Computed values

[r²SCAN] CaF6Ti(110) slab in Fm-3m, terminated by 2 F over CaTiF2: surface energy = 0.58 J m-2
[r²SCAN] AsNb3Te3(0001) slab in P63/m, terminated by AsNb3Te3 over AsNb3Te3: surface energy = 0.89 J m-2
[r²SCAN] Ag2Zn(103) slab in I4/mmm, terminated by Ag2Zn over Ag2Zn: surface energy = 0.94 J m-2
[r²SCAN] pyrite-type O2Pb(311) slab, terminated by O over Pb2O2: surface energy = 0.85 J m-2
[r²SCAN] NSi3Zr5(11-22) slab in P63/mcm, terminated by Si over 2 Zr: surface energy = 1.89 J m-2
[r²SCAN] monoclinic STa6(100) slab, terminated by Ta over Ta and TaS: surface energy = 2.24 J m-2
[r²SCAN] VPt3 in Pm-3m, (111) surface, ending in VPt3 over VPt3: surface energy = 1.93 J m-2
[r²SCAN] CoFe3(101) slab in Immm, terminated by half a layer of Fe over Fe and Co: surface energy = 2.95 J m-2
[r²SCAN] FeNdSi(001) slab in P4/nmm, terminated by Nd over Si: surface energy = 0.61 J m-2
[r2SCAN+rVV10] C16H36Ag2N4O5(001) slab in C2, terminated by H over H, CH, CH (out of CH2) and H: surface energy = 0.09 J m-2
[r²SCAN] 2H-AgInO2(10-10) slab in P63/mmc, terminated by AgO2 over 2 In: surface energy = 0.83 J m-2
[r²SCAN] N4SiTi6(010) slab in Cmcm, terminated by 2 Ti over Si: surface energy = 2.65 J m-2
[r²SCAN] YScZnGa in F-43m, (110) surface, ending in YScZnGa over YScZnGa: surface energy = 1.25 J m-2
[r2SCAN+rVV10] CaAgBi in P63mc, (10-10) surface, ending in half a plane of Ca over AgBi: surface energy = 0.94 J m-2
[r²SCAN] MgB4 in Pnma, (001) surface, ending in 2 B over MgB2: surface energy = 2.46 J m-2
[r2SCAN+U+rVV10] Cl6Rb2W(001) slab in C2/m, terminated by RbCl3 over W: surface energy = 0.17 J m-2
[r²SCAN] CaIn4Rh(100) slab in Pmma, terminated by half a layer of In over In and CaRhIn: surface energy = 1.02 J m-2
[r²SCAN] C3SiZr4(10-10) slab in P63/mmc, terminated by Si (out of Zr2SiC2) over 2 Zr (out of Zr4C2), 2 C (out of Zr2SiC2), Zr2Si (out of Zr2SiC2), Zr2C2 (out of Zr4C2), Zr2C2 (out of Zr2SiC2) and Zr2SiC2: surface energy = 1.90 J m-2
[r²SCAN] SmFeSi in P4/nmm, (001) surface, ending in Sm over Si: surface energy = 0.70 J m-2
[r²SCAN] V6C2N in P-31m, (10-11) surface, ending in V over V and C: surface energy = 3.00 J m-2
[r2SCAN+rVV10] AuLaSSrTe2(100) slab in Cmcm, terminated by AuLaSSrTe2 over AuLaSSrTe2: surface energy = 0.77 J m-2
[r²SCAN] Zn4B6O12Se in I-43m, (110) surface, ending in half a plane of B over 2 O: surface energy = 1.38 J m-2
[r²SCAN] Chevrel-phase Mo6Se8Y(01-12) slab, terminated by Se over half a layer of Se and Mo: surface energy = 0.58 J m-2
[r²SCAN] Ca4O6Ru(11-20) slab in R-3c, terminated by Ca2O2 over Ca: surface energy = 0.99 J m-2
[r²SCAN] Ca2Ge2InLi(100) slab in Pnma, terminated by LiCa over CaIn: surface energy = 0.87 J m-2
[r²SCAN] N2SbU2(103) slab in I4/mmm, terminated by N over U2Sb: surface energy = 0.98 J m-2
[r2SCAN+U+rVV10] C4H20MnN4O18V6(001) slab in P-1, terminated by O (out of V2OH) over V, half a layer of O, O, OH, OH2, CH, V2H (out of V2OH) and CNH: surface energy = 0.46 J m-2
[r²SCAN] V4O7 in P-1, (001) surface, ending in O over V: surface energy = 1.30 J m-2
[r2SCAN+U] B2CrF8(10-1) slab in C2/c, terminated by F over F and B: surface energy = 0.13 J m-2
[r²SCAN] GdLuO3(001) slab in Pnma, terminated by 2 O over O: surface energy = 1.39 J m-2
[r²SCAN] CuMg2Pd3(11-20) slab in P-3m1, terminated by CuMg2Pd3 over CuMg2Pd3: surface energy = 1.34 J m-2
[r2SCAN+rVV10] La6S3Se2Si(100) slab in C2/m, terminated by La2SeS over La2SiS: surface energy = 0.67 J m-2